We ran vdW-DF-C09 on InSi2SbO8 [I-4m2] and found that its effective mass of electrons is 0.26 m_0.
We ran rev-vdW-DF2 on orthorhombic Br5ClCs2Pb2 [Fmm2, No. 42] ((010) biaxial strain, ε = -1.6%) and found that its effective mass of electrons is 0.23 m_0.
We ran GGA-PBEsol on monoclinic Pb6S5Se [C2/m, No. 12] ((010) biaxial strain, ε = +1.5%) (remark: doubtful: the gap is so narrow that the bands may be inverted) and found that its effective mass of electrons is 0.14 m_0.
We ran r2SCAN+rVV10 on trigonal Ga5InN6 [P3m1, No. 156] and found that its effective mass of electrons is 0.16 m_0.
When ScSbSeTe2 [P21/m] is calculated with PBE+D3(BJ), the effective mass of electrons is 0.63 m_0.
We ran GGA-PBEsol on SbTiNbO6 [P-1] (+1% biaxial strain in the (001) plane) (remark: doubtful) and found that its effective mass of electrons is 1.79 m_0.
When trigonal Al3As2P [P3m1, No. 156] is calculated with PBE+D3, the effective mass of electrons is 0.33 m_0.
We ran r²SCAN on KHfAsCl2 [P-6m2] (remark: doubtful) and found that its effective mass of electrons is 1.19 m_0.
We ran GGA-PBE on monoclinic O5SnW [Pm, No. 6] ((001) biaxial strain, ε = -0.8%) (remark: doubtful) and found that its effective mass of electrons is 0.63 m_0.
When Sc3Ga2AlN6 [Cm] (at 4 GPa) is calculated with GGA-PBE, the effective mass of electrons is 0.34 m_0.
We ran GGA-PBEsol on Y3AlO6 [R3] (-2.4% uniaxial strain along [11-20]) and found that its effective mass of electrons is 0.54 m_0.
When monoclinic HfO2 [P21/c] (+1% biaxial strain in the (010) plane, other dimensions held) is calculated with GGA-PBEsol, the effective mass of electrons is 1.47 m_0.